First-principles data

compound & system & theory & remark & log10 of the net rate per site in s⁻¹, ignoring competing reactions (150 °C) & log10 of the net rate per site in s⁻¹, ignoring competing reactions (250 °C) & log10 of the net rate per site in s⁻¹, ignoring competing reactions (350 °C) \\
\hline
amorphous Si3N4 with 4.3 NH2 and 4.3 NH per nm² & reaction Ru(tmm)(CO)3 → Ru(tmm)(CO)2* + CO (Ru(tmm)(CO)3 = tricarbonyl(trimethylenemethane)ruthenium) at a full inhibitor layer of HCOOH (bound by HCOOH + NH2* → CHO2* + NH3; 4.3 per nm²), 1.16 nm² cell, gas at 10 Pa & transition-state theory on ωB97M-V//r2SCAN+rVV10 & not checked against measurements; an unconfirmed saddle; its edge-sharing tetrahedra may be unusually reactive; one patch of a glass that a learned potential made; the slab has a lower form; with estimated vibrations & -12.5 & -10.2 & -8.6 \\
methylated amorphous SiO2 (a model of SiOCH), with 2.8 Si-CH3 and 1.4 OH per nm² & reaction [C2H3O2]* + Ru(tmm)(CO)3 → [C2H3O2]Ru(tmm)(CO)2* + CO (Ru(tmm)(CO)3 = tricarbonyl(trimethylenemethane)ruthenium) at a full inhibitor layer of acetic acid (bound by AcOH + OH* → C2H3O2* + H2O; 0.7 per nm²), 1.45 nm² cell, gas at 10 Pa & transition-state theory on optB88-vdW//r2SCAN+rVV10 & not checked against measurements; an unconfirmed saddle; one patch of a glass that a learned potential made; the slab may have a lower form; with estimated vibrations & -16.9 & -13.8 & -11.6 \\
pristine Ru(0001) & reaction Ru(EtCp)2 → C14H17Ru* + H* (by C-H scission; Ru(EtCp)2 = bis(ethylcyclopentadienyl)ruthenium) at a full inhibitor layer of hexamethyldisilazane (bound by SiMe3(NHSiMe3) → Si2C6H18N* + ½ H2; 1.9 per nm²), surface cell area 1.57 nm², p = 10 Pa & transition-state theory on optB88-vdW//r2SCAN+rVV10 & not checked against measurements; assumes that the H is carried off; with estimated vibrations & -3.2 & -2.9 & -2.6 \\
amorphous HfO2 with 6.7 OH/nm² & reaction Hf(NEtMe)4 → HfC12H32N4(H)* (in which the surface's O-H bond parts, with what it took from the surface in brackets; Hf(NEtMe)4 = tetrakis(ethylmethylamido)hafnium) at a full inhibitor layer of bis(dimethylamino)dimethylsilane (bound by SiMe2(NMe2)2 + H* → SiC4H12N* + C2H7N; 1.7 per nm²), less one molecule per cell,, surface cell area 1.19 nm², p = 10 Pa & transition-state theory on ωB97M-V//r2SCAN+rVV10 & not checked against measurements; a product has no bond to the surface, and might desorb; crowded by its periodic images; one patch of a glass that a learned potential made; the product can fall back, so it assumes a further step that takes 1 s; with estimated vibrations & -2.9 & -4.7 & -7.2 \\
pristine W(110) & reaction Hf(OiPr)4 → C12H27HfO4* + H* (by C-H scission; Hf(OiPr)4 = tetraisopropoxohafnium) at a full inhibitor layer of butanethiol (bound by BuSH → C4H9* + S* + ½ H2; 2.7 per nm²), less one molecule per cell,, surface cell area 1.48 nm², p = 10 Pa & transition-state theory on optB88-vdW//r2SCAN+rVV10 & not checked against measurements; a higher saddle may lie on the way; an unconfirmed saddle; assumes that the H is carried off; no path to this product was searched; the inhibitors move aside, over an unknown barrier; with estimated vibrations & -1.8 & 0.9 & 2.3 \\